According to HSE06, Si on C's site next to interstitial F in 4H-SiC in P63mc (on the hexagonal site of C, net spin 1 μB at charge 0 and 0 μB at charge -1) (remark: one charge is never the lowest (negative U); from an extrapolated curve; such barriers missed their lab check, and real ones can be far lower) has an E_b,p (classical, CC diagram, q = -1 before capture) of 0.28 eV.